crystal  system  functional  remark  result
rebonded SB steps on clean Si(001)-(2×1)  reaction AsH3(g) → AsH2* + H* (dissociative adsorption) at two neighbouring rebonded atoms at a step's foot (bare Si and bare Si), slab model with a 4.73 nm² lateral cell  transition-state theory on r²SCAN+rVV10  this method missed its lab check on barriers; the steps were kept buckled, though a level form with spins is lower in some methods  log10 of the reaction rate per free site in s⁻¹ from the gas at 1 Torr and 600 °C 4.4; log10 of the reaction rate per free site in s⁻¹ from the gas at 1 Torr and 800 °C 4.1; log10 of the reaction rate per free site in s⁻¹ from the gas at 1 Torr and 1000 °C 4.0; log10 k (s⁻¹) for barrier crossing from the adsorbed state, 400 °C 11.6; log10 k (s⁻¹) for barrier crossing from the adsorbed state, 600 °C 11.8; log10 k (s⁻¹) for barrier crossing from the adsorbed state, 800 °C 11.9
α-cristobalite SiO2(101) with 4.9 single silanols per nm²  etch step (*O)3Si(OH) + HF(g) → (*O)3SiF + H2O(g) (HF replacing OH), 1.63 nm² cell  transition-state theory on rev-vdW-DF2//r²SCAN+rVV10  r2SCAN+rVV10 missed its lab check on barriers  log10 of the reaction rate per free site (s⁻¹) from the gas at 1 Torr and 25 °C -6.8; log10 of the reaction rate per free site (s⁻¹) from the gas at 1 Torr and 250 °C -2.9; log10 of the reaction rate per free site (s⁻¹) from the gas at 1 Torr and 600 °C -0.8; log10 k (k in s⁻¹) at 25 °C, starting from the adsorbed state -6.3; log10 k (k in s⁻¹) at 250 °C, starting from the adsorbed state 1.8; log10 k (k in s⁻¹) at 600 °C, starting from the adsorbed state 6.1